{"compound": "C4HfSi2Ta", "space_group": "P3m1, No. 156", "method": "HSE06 hybrid DFT", "formation energy [eV/atom]": -0.09}
{"compound": "NaIrS2", "space_group": "P-3m1", "method": "HSE06 hybrid DFT", "formation energy [eV/atom]": -0.87}
{"compound": "InNbO4", "space_group": "P21212", "method": "r2SCAN meta-GGA", "formation energy [eV/atom]": -2.42}
{"compound": "Ca2Zr2PbGeO10", "space_group": "P1", "method": "SevenNet-l3i5 (machine-learned potential)", "formation energy [eV/atom]": -2.49}
{"compound": "Ag2Sb", "space_group": "Fm-3m", "method": "LAK", "formation energy [eV/atom]": 0.10}
{"compound": "CsGeHgRbSe4", "space_group": "I222, No. 23", "method": "DFT-LDA", "formation energy [eV/atom]": -0.71}
{"compound": "GeSiSn2", "space_group": "I-42d, No. 122", "method": "GAM", "formation energy [eV/atom]": 0.11}
{"compound": "BaGaNi", "space_group": "P63/mmc, No. 194", "method": "HSE06 hybrid DFT", "remark": "doubtful: it includes the strain energy of another functional's geometry", "formation energy [eV/atom]": -0.20}
{"compound": "BeSSe4Zn4", "space_group": "R3m, No. 160", "method": "DFT (PBEsol)", "formation energy [eV/atom]": -0.70}
{"compound": "BaCaZn2Sn2", "space_group": "P-3m1", "method": "BEEF-vdW", "formation energy [eV/atom]": -0.52}
{"compound": "Br7IMg2V2", "space_group": "Cm, No. 8", "method": "r2SCAN+D3(BJ)", "remark": "not the ground state", "formation energy [eV/atom]": -1.62}
{"compound": "SeSn3Te2", "space_group": "Immm, No. 71", "method": "r2SCAN meta-GGA", "formation energy [eV/atom]": -0.30}
{"compound": "AsGe2Hg2Sb3", "space_group": "C2, No. 5", "method": "r2SCAN meta-GGA", "formation energy [eV/atom]": 0.06}
{"compound": "KRbSe2Zn", "space_group": "Ima2, No. 46", "method": "AM05", "formation energy [eV/atom]": -1.00}
{"compound": "AgScZr2", "space_group": "Pmm2, No. 25", "method": "SCAN", "remark": "doubtful: it includes the strain energy of another functional's geometry", "formation energy [eV/atom]": -0.13}
{"compound": "CaRhZn", "space_group": "Imma, No. 74", "method": "N12", "formation energy [eV/atom]": -0.41}